Computed values

CaGe3Pd (Pm-3n), (110) facet by GGA-PBEsol → γ_surf 0.8 J/m²
Ga2W (Cmcm), (111) facet by r²SCAN → γ_surf 1.7 J/m²
Si5B11C5P11 (Pmm2), (010) surface by r2SCAN+rVV10 → γ_surf 2.4 J/m²
Ni5Ir2Zn (P4/mmm), (101) surface by r²SCAN → γ_surf 2.3 J/m²
Bi2O4Zn (P4/ncc), (101) facet by r²SCAN (remark: perhaps lowered by a distortion) → γ_surf 0.5 J/m²
F6Mg2Zn (P4_2/mnm), (100) facet by r²SCAN → γ_surf 0.8 J/m²
NaTaS2 (P63/mmc), (0001) surface, another cut by r²SCAN (remark: may be polar) → γ_surf 1.1 J/m²
CdIn2GeP4 (I-4), (110) surface by r2SCAN+rVV10 (remark: may be polar) → γ_surf 0.9 J/m²
AlBePd39Sc7Sn8 (Imm2), (011) facet by r²SCAN → γ_surf 1.4 J/m²
FeIrSi (Pnma), (001) facet by r²SCAN → γ_surf 2.7 J/m²
Tl3PmCl6 (P21/c), (11-3) surface by r2SCAN+rVV10 → γ_surf 0.2 J/m²
TaC (I4/mmm), (118) surface by r²SCAN → γ_surf 1.0 J/m² [measured: TaC (phase not stated): mean surface energy 1.29 J/m² (1373 K)]